Computed values

optPBE-vdW predicts that a neutral vacancy on the tellurium sublattice (site 4 of 5) in monoclinic Zn6SeTe5 [No. 6] (24-site supercell, all Δμ = 0 relative to the elemental phases) (remark: doubtful: it includes the strain energy of another functional's geometry) has a ΔE_f of 2.8 eV.
PBEsol predicts that a neutral Sr vacancy in Sr2Au4ZnSi3 [P-4m2] (30-atom cell, from the pure elements) has a ΔE_f of 3.5 eV.
PBEsol gives a neutral vacancy on the calcium sublattice in tetragonal Ni3PdCa2As4 [No. 115] (30-site supercell, all Δμ = 0 relative to the elemental phases) a ΔE_f of 3.7 eV.
r2SCAN gives a neutral N-on-C antisite (site 1 of 2) in Ti2CN [P-1] (24-atom cell, from the pure elements) a ΔE_f of -1.7 eV.
r2SCAN predicts that a neutral vacancy on the oxygen sublattice (site 2 of 3) in orthorhombic Hf2PbSrO6 [No. 44] (30-site supercell, all Δμ = 0 relative to the elemental phases) has a ΔE_f of 6.2 eV.
HSE06 gives a neutral magnesium antisite on the cadmium site (site 1 of 2) in monoclinic HgCd2MgS4 [No. 6] (32-site supercell, all Δμ = 0 relative to the elemental phases) (remark: doubtful: it includes the strain energy of another functional's geometry) a ΔE_f of -1.6 eV.
r²SCAN+rVV10 predicts that a neutral vacancy on the chlorine sublattice (site 1 of 2) in rhombohedral SnSrNa2Cl6 [No. 146] (30-site supercell, all Δμ = 0 relative to the elemental phases) (remark: doubtful: it includes the strain energy of another functional's geometry) has a ΔE_f of 4.0 eV.
r²SCAN+D3(BJ) predicts that a neutral tellurium antisite on the antimony site in monoclinic SbTeI [No. 12] (36-site supercell, all Δμ = 0 relative to the elemental phases) has a ΔE_f of 1.0 eV.